Calculated properties

According to harmonic transition-state theory on RPBE//rev-vdW-DF2, the reaction Ru(Cp)* → Ru* + (Cp)* on Ru(10-15) has a base-10 logarithm of the forward reaction rate constant in s⁻¹ at 200 °C of -0.2, a base-10 logarithm of the forward reaction rate constant in s⁻¹ at 300 °C of 2.2, a base-10 logarithm of the forward reaction rate constant in s⁻¹ at 400 °C of 3.8 and a log10 of the reverse rate constant in s⁻¹ at 300 °C, per site at unit coverages of 5.4. At the harmonic transition-state theory on r2SCAN+rVV10//rev-vdW-DF2 level, cyclo[CCCHCHCHCH](ads) + O(ads) → cyclo[CCCCHCHCH](ads) + OH(ads) on Ir(111) (remark: the same calculation in rev-vdW-DF2 missed its lab check on barriers) shows a log10 of the forward rate constant in site⁻¹ s⁻¹ at 200 °C and unit coverages of -3.6, a log10 of the forward rate constant in site⁻¹ s⁻¹ at 300 °C and unit coverages of -0.8, a log10 of the forward rate constant in site⁻¹ s⁻¹ at 400 °C and unit coverages of 1.3 and a log10 of the reverse rate constant in s⁻¹ at 300 °C, per site at unit coverages of 6.8. At the harmonic transition-state theory on RPBE//rev-vdW-DF2 level, the reaction CH2CN* + O* → CHCN* + OH* on Mo(110) shows a log10 of the forward rate constant in site⁻¹ s⁻¹ at 200 °C and unit coverages of -4.0, a log10 of the forward rate constant in site⁻¹ s⁻¹ at 300 °C and unit coverages of -1.0, a log10 of the forward rate constant in site⁻¹ s⁻¹ at 400 °C and unit coverages of 1.1 and a log10 of the reverse rate constant in s⁻¹ at 300 °C, per site at unit coverages of 6.7. At the harmonic transition-state theory on RPBE//rev-vdW-DF2 level, the elementary step CH2CHCH2* + O* → CH2CHCH* + OH* on Rh(111) shows a log10 of the forward rate constant in site⁻¹ s⁻¹ at 200 °C and unit coverages of -3.0, a log10 of the forward rate constant in site⁻¹ s⁻¹ at 300 °C and unit coverages of -0.2, a log10 of the forward rate constant in site⁻¹ s⁻¹ at 400 °C and unit coverages of 1.7 and a log10 of the reverse rate constant in s⁻¹ at 300 °C, per site at unit coverages of 3.7. At the harmonic transition-state theory on r2SCAN+rVV10//rev-vdW-DF2 level, dissociation of adsorbed AlH3(N(CH3)3) into adsorbed AlH2(N(CH3)3) and an adsorbed H atom on the Al-terminated (110) surface of Al3Ti (remark: the same calculation in rev-vdW-DF2 missed its lab check on barriers) shows a base-10 logarithm of the forward reaction rate constant in s⁻¹ at 200 °C of 13.0, a base-10 logarithm of the forward reaction rate constant in s⁻¹ at 300 °C of 13.0, a base-10 logarithm of the forward reaction rate constant in s⁻¹ at 400 °C of 13.1, a log10 of the reverse rate constant in s⁻¹ at 300 °C, per site at unit coverages of 11.2 and a log10 of the fraction of gas-phase collisions with the surface that lead to reaction at 300 °C of 0.0. According to harmonic transition-state theory on rev-vdW-DF2, Rh(PF3)3* → Rh(PF3)2* + PF3* on Al/Rh-terminated RhAl(110) (remark: this method missed its lab check on barriers) has a base-10 logarithm of the forward reaction rate constant in s⁻¹ at 200 °C of 6.3, a base-10 logarithm of the forward reaction rate constant in s⁻¹ at 300 °C of 7.4, a base-10 logarithm of the forward reaction rate constant in s⁻¹ at 400 °C of 8.1 and a log10 of the reverse rate constant in s⁻¹ at 300 °C, per site at unit coverages of 0.7.